Computed values

At the DFT (r2SCAN) level, cubic BiCs2F6 [No. 225] shows an electron effective mass of 7.20 electron masses.
At the r²SCAN+SOC level, p-type transport in monoclinic lithium hexatitanate (Li2Ti6O13) [No. 12] (remark: The holes are so heavy that they may hop rather than move in bands, which the calculation assumes) shows a highest power factor over relaxation time (900 K) of 14 ×10¹⁰ W/(m K² s).
According to DFT (r2SCAN), Li4HfIrO6 [C2] has a quadrupole coupling size (Ir) of 671 MHz and a highest NQR line (Ir) of 349 MHz.
According to DFT (r2SCAN), the 197Au Mössbauer effect in tetragonal AuPt2Y3 [No. 123] has a quadrupole splitting (Au) of 0.38 mm/s, a field gradient Vzz (Au) of 3.61 ×10²¹ V/m² and a field gradient's asymmetry (Au) of 0.00.
At the DFT (r2SCAN) level, a Si3Ge channel with an amorphous alumina dielectric (remark: a learned potential made the glass; this method failed its lab check) shows an insulator density of 3.015 g/cm³ and an insulator's optical permittivity of 2.713.
At the r²SCAN+SOC level, orthorhombic FeRh2Ti3 [No. 65] shows an orbital moments (spins along c, Fe) of 0.026 μB, an orbital moments (spins along c, Rh) of 0.014 μB, an orbital moments (spins along a, Fe) of 0.025 μB and an orbital moments (spins along a, Rh) of 0.012 μB.
At the hybrid DFT (HSE06) level, palladium replacing silicon (Pd_{Si}) in non-crystalline Si0.4N0.4O0.2 (remark: this method missed its lab check in oxides; a learned potential made the glass) shows a standard deviation over sites of the vertical level above valence band (charge +1 to 0) of 0.39 eV and a standard deviation over sites of the vertical level above valence band (charge 0 to -1) of 0.80 eV.
At the r²SCAN with HSE06's shift level, amorphous Sb21Se60Te19 shows a theoretical Tauc gap of 1.251 eV and a refractive index at 1550 nm of 3.186.